Simulation summary

elemental phosphorus (Pmna) by r2SCAN+rVV10 -> EFG V_zz (P) -8.02 ×10²¹ V/m², asymmetry parameter of the electric field gradient at P 0.08
MnLiCs2Cl6 (C2/m) by r2SCAN+U+rVV10 -> enthalpy of formation -1.9 eV/atom
CuSr2IO6 (I4/m) by DFT (r2SCAN) -> magnitude of e²qQ/h at the Cu site 6.03 MHz, highest-frequency Cu NQR line 3.02 MHz, EFG V_zz (I) -1.58 ×10²¹ V/m², asymmetry parameter of the electric field gradient at I 0.00, magnitude of e²qQ/h at the I site 26.2 MHz, highest-frequency I NQR line 7.87 MHz
Sn4Rh5Ca2 (Fmmm) by DFT (r2SCAN) -> unscreened intraband plasma energy 3.46 eV, smallest principal value of unscreened ħω_p 1.74 eV, lowest plasmon frequency 14.15 eV, quasi-static Q_LSPR (−ε_1/ε_2) at 633 nm 0.23, α_s (opaque sample) 44 %, light transmittance τ_v of a 10 nm layer 36 %
Na2KCs3As2 (P3m1) by DFT (r2SCAN) -> E_g (r2SCAN, no SOC) 0.67 eV
NiY5Sb2 (Pnma) by r2SCAN+rVV10 -> DOS at the Fermi level 0.53 per eV per atom
ZnSrBaF6 (P-31c) by DFT (r2SCAN) -> E_g (r2SCAN, no SOC) 5.80 eV
MgCa3 (P63/mmc) by DFT (r2SCAN) -> colour parameter L* 86, a* 2, colour coordinate b* 10, CIELAB chroma C* 10
Ga2ZnIr2 (P4/mbm), 193Ir Mössbauer effect by DFT (r2SCAN) -> δ(Ir) relative to metallic Ir -0.48 mm/s
Cs2Sn2Se3 (P-1) by r2SCAN+rVV10 -> mean energy of the filled selenium 4p states measured from the valence band edge -1.93 eV
Al3Ni4Nb (R-3m) by DFT (r2SCAN) -> absorption cross section per particle volume (C_abs/V) for a small sphere immersed in water, 400 to 700 nm 14 μm²/μm³, absorption cross section per particle volume (C_abs/V) for a small sphere immersed in water, 700 to 1350 nm 5.5 μm²/μm³
WTaS4 (Amm2) by r2SCAN+rVV10 -> n(Ta 5d) per atom summed over filled states 3.9, n(W 5d) per atom summed over filled states 4.9, occupied W 5d band centre relative to E_F -3.21 eV, n(S 3p) per atom summed over filled states 4.4, occupied S 3p band centre relative to E_F -3.36 eV